With DFT-PBEsol, we obtain for HfSnSi₂O₈ (space group I4̄m2) an E_f of -2.75 eV/atom.

Calculations on Ni₃CuIn₂ (space group P6̄m2) with DFT (LDA) yield an E_f of -0.02 eV/atom.

Calculations on ZrRh (space group Pm-3m) with DFT (LDA) yield a density of electronic states g(E) within roughly 0.2 eV on either side of the Fermi level of 0.927 states/eV per atom and a mean Fermi velocity ⟨v_F⟩ of 5.619 10⁵ m/s.

Calculations on YScN₂ (space group C2/m) (uniaxial strain ∥ [100]: +1.6%, transverse dimensions constant) with SevenNet-0 (machine-learned potential) yield an E_strain of 3.354 meV/atom and a σ (uniaxial, tension positive) of 5.065 GPa.

Calculations on an atomically thin sheet of Bi₃Sb₃Se₂STe₆ (+4.5% in-plane uniaxial strain perpendicular to the shortest lattice vector, other dimensions fixed) with DFT-PBE yield an E_strain of 9.269 meV/atom, a uniaxial stress (tension positive) of 1.973 N/m and a hole effective mass m_h* harmonically averaged over directions of 0.489 mₑ.

With DFT-r2SCAN, we obtain for In₂AlP₂As (space group P3m1) a C33 of 140.9 GPa, a C44 of 32.61 GPa, a Poisson's ratio from the Hill-averaged bulk and shear moduli of 0.277, a Vickers hardness (empirical model) of 5.612 GPa, a longitudinal sound velocity v_l (polycrystalline) of 5.227 km/s and a shear sound speed (polycrystalline) of 2.905 km/s.

With DFT-r2SCAN, we obtain for SrGa2 (space group P6/mmm) (+1.6% uniaxial strain along [1-100]) a lowest optical phonon frequency at Γ (imaginary shown as negative) of 81.90 cm^-1.

With DFT-PBE, we obtain for zinc-blende SnC (space group F-43m) (at 4 GPa) a V/N of 16.0 Å³ per atom.

Calculations on Cu₂InGaO₄ (space group P3̄m1) with DFT-PBE yield a V/N of 12.8 Å³ per atom.

With DFT-r2SCAN, we obtain for Cu₃MnRhO₅ (space group P2/m) a total magnetic moment per atom of 0.54 μ_B/atom.

With DFT-PBEsol, we obtain for CsInO₂ (space group P6₃/mmc) (P = 4 GPa) a volume strain ε_V of -3.816 %.

Calculations on strontium aluminum tantalate (space group P4/mmm) (under biaxial strain of +1.5% in the (110) plane, other dimensions fixed) with PET-OMat-S (machine-learned potential) yield an E_strain of 6.553 meV/atom and an average in-plane stress (σ_xx + σ_yy)/2 (tensile > 0) of 5.445 GPa.

With DFT-PBE, we obtain for epsilon-dititanium nitride (uniaxial strain ∥ [100]: +3%, transverse dimensions constant) (remark: without LO-TO splitting) a highest optical phonon frequency at Γ of 606 cm^-1.

Calculations on MoReTe4 (space group P-6m2) with rev-vdW-DF2 yield a mass per unit volume of 8.606 g/cm3, a mean nearest-neighbour distance of 2.719 Å, a lattice constant a of 3.587 Å, a c of 13.72 Å and an average distance from the Te site to its 3 nearest neighbors of 2.719 Å.

Calculations on HfPN₃ (space group Amm2) with DFT-PBEsol (remark: without LO-TO splitting) yield a highest optical phonon frequency at Γ of 1101 cm^-1.

With DFT-PBE, we obtain for TaSi₂C₃ (space group P3m1) (under uniaxial strain of +1.5% in the [0001] direction) a theoretical bandgap energy of 0.00 eV.